DFT results

| Formula | Case | Method | Smallest interatomic distance between non-bonded adsorbate C and surface B atoms [Å] | Largest change in C–O bond distance upon adsorption [Å] |
|---|---|---|---|---|
| CO adsorbed on a free monolayer of h-BN | coverage 0.74 per nm², intact | r²SCAN+rVV10 | 3.20 | 0.001 |